First-principles data

Formula; Symmetry; System; Functional; Remark; Result
3C-GaP; -; point defect Sn_{P}; hybrid DFT (HSE06); not checked against measurements; "ZPL position for electron capture by a center of charge 0 1.56 eV; Franck–Condon shift for electron capture at charge 0 0.28 eV; mean phonon energy of the q → q − 1 electron-capture transition with q = 0 32 meV; lower limit of the Huang-Rhys parameter for electron capture at q = 0 8.6; classical electron capture barrier ΔEb (initial charge 0) 1.47 eV; luminescence peak if a centre of charge 0 captures an electron radiatively 1.28 eV"
TiAlN2; I41/amd, #141; point defect Mo_{Ti}, an ordered alloy; DFT (r2SCAN); -; "QTAIM atomic charge q(Mo) 1.46 e; μ(Mo) 0.0 Bohr magnetons; trace of the relaxation volume tensor 1.2 Å^3; minimum Mo-N distance 2.13 Å"
structurally rearranged NH2- and NH-functionalized amorphous Si3N4 that has adsorbed 3.4 HF molecules per square nanometer; -; removal of one surface atom as NH3(g), 1.16 nm² cell; RPBE//r2SCAN+rVV10; "not checked against measurements; a rebuilt layer, which a real surface needn't reach; an upper bound; one patch of a glass that a learned potential made"; removal energy at the easiest site found, with any ligands taken from the surface 0.69 eV
O-doped wurtzite AlN with O on 6.25% of anion sites and charge-compensating vacancies on 2.08% of cation sites; -; stress-free, Al47N45O3 cell, single domain; r2SCAN+rVV10; not checked against measurements; "piezoelectric stress constant e33 1.48 C/m2; piezoelectric stress constant e31 -0.64 C/m2; piezoelectric stress constant e15 -0.32 C/m2; effective piezoelectric stress coefficient e31,f of a clamped film -1.07 C/m2"
a-InGaZnO4; -; O atom (neighbours Ga at 1.96 Å (which has 5 O), Zn at 1.97 Å (4 O), In at 2.11 Å (6 O), In at 2.23 Å (6 O)), defect-free, quenched sample 2, 1 eV broadening, energy scale calibrated to ZnO's measured peak; r2SCAN with half a core hole; "such values missed their lab check; a learned potential made the glass"; "O K-edge absorption onset at a cross section of 0.25 Mb 532.26 eV; center of gravity of the O K-edge absorption from 528 to 548 eV 538.89 eV; oxygen K-edge absorption peak energy (1st of 3 peaks) 534.5 eV; photon energy of O K-edge absorption peak 2 of 3 539.1 eV; energy of the 3rd of 3 absorption maxima at the oxygen K edge 541.2 eV"
4H-SiC; P63mc; Cl on C's site, 4H polytype, hexagonal (h) C site, charge +3, no free-carrier scattering, averaged over directions; HSE06 (partly with r2SCAN force constants) + T-matrix and Boltzmann transport; "the same calculation in r2SCAN missed its lab check on dopants that give free carriers; the defect's scattering is probably a little low; from a small supercell, whose images affect the defect strongly"; "threshold defect concentration (10% decrease in lattice thermal conductivity κ_lat, 300 K) 5.5e+18 cm^-3; threshold defect concentration (50% decrease in lattice thermal conductivity κ_lat, 300 K) 1.1e+20 cm^-3"
Ge-doped monoclinic Hf0.5Zr0.5O2 (P21/c) with 6.25% of cation sites substituted; -; clamped to the polar phase's (001) plane at +1% biaxial strain, in its own lowest orientation, one quasi-random Hf15Zr15Ge2O64 cell; DFT (r2SCAN); not checked against measurements; energy relative to the polar o-phase (Pca2_1) film -50.9 meV per formula unit
cubic Sc2O3; Ia-3, #206; point defect Ga_{Sc}, on the 8a site with 6 O neighbours at a mean 2.12 Å, in the growth that favours it most, with chemical potentials relative to the elements of -3.57 eV for Ga and -8.01 eV for Sc; r2SCAN with HSE06 band edges; "a lower state may be missing; not checked against measurements"; "formation energy (charge 0, Fermi level at VBM) 0.43 eV; formation energy (charge -2, Fermi level at VBM) 11.02 eV; energy of defect formation with the Fermi level at the gap centre 0.43 eV"